| crystal | symmetry | case | theory | magnetic moment of Cl [μB] |
|---|---|---|---|---|
| Co | Fm-3m | adsorbed Cl* on the (111) facet, Cl adsorbed in a threefold fcc hollow at the close-packed B step (triangular microfacet), coordinated to 2 edge and 1 terrace Co, one adsorbate every 7.3 Å along the step, unreconstructed stepped (332) with 11.3 Å wide terraces | r2SCAN+rVV10 on rescaled PBEsol geometries | 0.1 |